Computed values

According to LDA+SOC, 1T-HfTe2 (P-3m1) has a N(E) within ~0.4 eV of EF of 0.324 states/eV per atom.

At the PET-OMat-S (machine-learned potential) level, Hf2ZnN (No. 63) shows a volume of 15.1 Å³/atom.

According to PBEsol+D3, a sheet of SnHgSe2 (remark: doubtful) has a valence band maximum below the vacuum level of 4.80 eV.

According to TM, TaNbPd (P4/nbm) (2 + 2 superlattice) has a N(E) within ~0.4 eV of EF of 0.932 states/eV per atom.

At the r2SCAN meta-GGA level, Ba4CuAuAs2 (No. 129) (superlattice with 2/2 periodicity) shows a volume of 31.4 Å³/atom.

According to DFT (PBEsol), Hg3S2Se (No. 9) has a bulk modulus B of 57 GPa.

According to r2SCAN meta-GGA, TaSi2 (Fddd) has a theoretical density of 9.017 g/cm^3, an average distance from each atom to its closest neighbor of 2.532 angstrom, an a-axis lattice constant of 4.768 angstrom, a unit cell dimension b of 8.512 angstrom, a lattice parameter c of 8.608 angstrom and an average bond length from Ta to its 10 closest atoms of 2.719 angstrom. In the lab, TaSi2 (P6222) shows a density of 9.1 g/cm³ (ceramic, 298 K).

At the r2SCAN meta-GGA level, A15 Nb3Te shows a formation energy of -0.24 eV per atom.

At the HSE06 hybrid DFT level, Cs2MoI6 (P-3m1) shows a net magnetic moment μ of 0.22 μB per atom.

At the rev-vdW-DF2 level, SnPbO2 (No. 6) (superlattice with 1/1 periodicity) shows a volume of 18.7 Å³/atom.

At the EAM (force field) level, Co2Cu2NiAg (No. 38) (superlattice with 1/1 periodicity) shows a Debye characteristic temperature from elastic data of 301.3 K.

At the DFT (PBEsol) level, ordered MnCo2Si0.5Ge0.5 (No. 123) (superlattice with 1/1 periodicity) shows a bulk modulus B of 236 GPa.

At the DFT (PBEsol) level, MnFeCo2Si2 (No. 26) (superlattice with 1/1 periodicity) shows a volume of 11.2 Å³/atom.

According to PET-MAD-S 1.6 (machine-learned potential), Ag3Au3Sn2 (No. 25) (superlattice with 1/1 periodicity) has a formation energy of 0.01 eV per atom.

At the HSE06 hybrid DFT level, ferroelectric lithium metatantalate (No. 161) shows an electron effective mass m* of 0.98 m_e.

At the SOGGA level, Eu2Ir3Pt (No. 166) shows a N(E) within ~0.4 eV of EF of 2.474 states/eV per atom, a spin polarization around the Fermi energy of 77.68 % and a highest spin magnetic moment among all atomic sites of 6.409 μB.